First-principles data

## ZrGeO4 (I-4m2, no. 119)
HSEsol results
computed band gap: 4.44 eV

## MgCrPCl (Pmm2, no. 25)
DFT-PBEsol results
lattice parameter a: 3.749 Å
cell parameter along the b axis: 4.441 Å
c lattice constant: 5.306 Å
theoretical density: 2.683 g cm⁻³
mean distance to the closest neighbouring atom: 2.405 Å
average distance from Cl to its 4 nearest neighbors: 2.522 Å

## CoNiGeSi (P21)
DFT-PBE results
shortest nearest-neighbor distance: 2.310 Å

## wurtzite InSb(11-20), t_film = 4.7 Å
DFT (LDA) results
remark: doubtful: it includes the strain energy of another functional's geometry
surface energy σ: 0.43 J m-2

## Co2NiSi6(1 0 0) (I4/mmm, no. 139), t_film = 5.6 Å
DFT-PBEsol results
surface energy σ: 1.91 J m-2

## Pt2Mo-type VNi2
DFT-PBE results
formation energy from the elements: -0.25 eV per atom

## BAlNP(11-20) (R3m, no. 160), t_film = 6.3 Å
HSE06@PBE results
computed band gap: 2.26 eV

## MgZnO2 (P4/mmm), N substituting for O (next to 4 Mg and 2 Zn), 1 in 16
DFT (LDA) results
remark: doubtful: it includes the strain energy of another functional's geometry
substitution energy: 5.15 eV